First-principles data

Formula  Symmetry  Case  Functional  Result  experiment
C14 Fe2Hf  P63/mmc, #194  -  DFT-PBE  largest atomic moment 1.84 μB; magnetisation 0.83 T; size of the spin polarisation at Fermi level 13 %; lead of parallel spins over the best other order 46 meV per magnetic atom  Fe2Hf (MgCu2 type, Fd-3m): saturation moment per atom = 0.973 μB
monoclinic InSr2SbO6  P21/c, #14  -  DFT-PBE  formation energy -2.13 eV per atom  -
MnNaSi2O6 clinopyroxene  -  -  DFT-HSE06  calculated least direct gap 2.99 eV  -
cubic AlCsO2  Fd-3m, #227  -  DFT-HSE06  calculated band gap 6.14 eV  -
rhombohedral AlFe5Si2  R-3m, #166  -  DFT-r2SCAN  net magnetic moment 0.00 μB per atom  -
CsHg4Cl5  I4/mmm  -  DFT-PBE  formation energy -0.70 eV per atom  -
cubic SnAuGd  F-43m, #216  -  DFT-r2SCAN  density 10.23 g/cm³; energy above competing phases -158 meV/atom; cohesive energy 4.48 eV/atom  -
orthorhombic CuK2N  Pnma, #62  -  DFT-HSE06  calculated least direct gap 1.27 eV; density 3.12 g/cm³  -
Ba2YCuO5  Cmcm  -  DFT-r2SCAN  calculated least direct gap 0.74 eV  -
monoclinic Li10O3I4  C2/m, #12  -  DFT-PBE  volume 18.1 Å³ per atom  -
orthorhombic CoYH3  Cmcm, #63  -  DFT-r2SCAN  net magnetic moment 0.00 μB per atom  -
Fr2GeH6  Fm-3m  gap: HSE06, wavelength: 589, thickness: 500  DFT-r2SCAN  calculated Kane energy of the transition across the least direct gap 0.00 eV  -
Cs2YInF6  Fm-3m  -  DFT-r2SCAN  density 4.40 g/cm³; energy above competing phases 90 meV/atom; cohesive energy 4.62 eV/atom  -
WReB8  P-6m2  -  DFT-r2SCAN  density 9.33 g/cm³; energy above competing phases 43 meV/atom; cohesive energy 6.72 eV/atom; states at Fermi level 0.15 per eV per atom  -
Sr2MnGe2O7  P-421m  -  r2SCAN+U  density 4.42 g/cm³; energy above competing phases -7 meV/atom  -
orthorhombic Pd2BiTlO6  Cccm, #66  -  r2SCAN+rVV10  density 9.10 g/cm³; cohesive energy 3.90 eV/atom  -